Task: estimate the r2SCAN+rVV10 result for Hf5ZnTe2 (I4/mcm).
Answer: ΔHf -0.5 eV/atom

Q: What does DFT (PBE) give for Os3Al3Si4 (Im-3m)?
A: The computed electronic band gap is 0.0 eV.